Simulation summary

When SrSc₂ZrO₆ [R32, no. 155] is calculated with SevenNet-0 (machine-learned potential), the volume per atom is 13.0 Å³ per atom.
We ran DFT (PBEsol) on Hf₂V₃N₅ [R3̄m, no. 166] ((0001) in-plane biaxial strain of -0.8%) and found that its volume per atom is 9.5 Å³ per atom.
When LiMn₅O₇F [R3m, no. 160] is calculated with PBE+U, the volume per atom is 11.5 Å³ per atom.
We ran DFT (PBE) on WNbVSi₆ [P2, no. 3] (uniaxially strained by -1.6% along [001]) and found that its volume per atom is 13.6 Å³ per atom.